crystal & case & theory & remark & result \\
\hline
the gas-phase ligand exchange W(CH3)6 + GeH4 → WH(CH3)5 + GeH3CH3 & - & PBE0-D3(BJ)//ωB97X-D3(BJ) & not checked against measurements & activation enthalpy at 298 K relative to the separated reactants on the singlet surface 76.7 kJ mol⁻¹ \\
clean C54 TiSi2(001) surface & surface Ti atom (bonded to 8 Si, and to Cl of the adsorbate; 0.1 Å above the adsorbate-free surface's top heavy atom; one of 3 alike) beside reacted WCl6 (split into Cl3W (on Si and Ti) and 3 × Cl (on Ti)), surface coverage 0.64 nm⁻² & r2SCAN+rVV10 & the thin slab distorts; the surface is metastable, as it has a lower form; other products may be lower & shortest Ti–Si bond 2.59 Å; length of the longest titanium–silicon bond 2.86 Å; interatomic distance of the Ti-Cl bond (substrate to adsorbate) 2.25 Å \\